formula	symmetry	system	theory	remark	result
ScGa7N8	Cm	N vacancy, site 2a at 0.76 0 0.65, in the growth that favours it most	r2SCAN with HSE06 band edges	further charges may be stable	formation energy with the Fermi level at midgap 1.30 eV
(102) AlGaAg₂Se₄ surface	No. 82	terminated by Se over Ag₂GaAlSe₂	r2SCAN+rVV10	-	γ_avg 0.55 J/m2; occupied surface-state level above the bulk VBM 0.21 eV; tensile surface stress averaged over both faces and all in-plane directions 0.4 N/m
C	-	Li migration by the interstitial mechanism, diamond-cubic, charge +1	RPA+ on r2SCAN's orbitals	-	migration energy for three-dimensional diffusion 1.91 eV
(001) Ga₂ZnIrBa surface	No. 123	terminated by half a layer of BaZn over IrGa₂	r²SCAN	-	work function 2.76 eV